Task: estimate the r²SCAN result for PtSi in Pnma (structure type MnP, b < a < c, shear plane (010), shear direction [001], all other σij = 0) (remark: in r2SCAN the structure is unstable, or nearly so, even before it's strained).
Answer: d_min(Si–Si) at peak stress (neighbor pairs of the unstrained lattice) 2.51 angstrom, d_max(Si–Si) at peak stress over the neighbour pairs of the undeformed lattice 3.44 angstrom, d_min(Pt–Si) at peak stress (neighbor pairs of the unstrained lattice) 2.36 angstrom, max. Pt-Si interatomic distance at max. stress (zero-strain neighbor list) 3.04 angstrom, d_min(Pt–Pt) at peak stress (neighbor pairs of the unstrained lattice) 2.88 angstrom and d_max(Pt–Pt) at peak stress over the neighbour pairs of the undeformed lattice 2.95 angstrom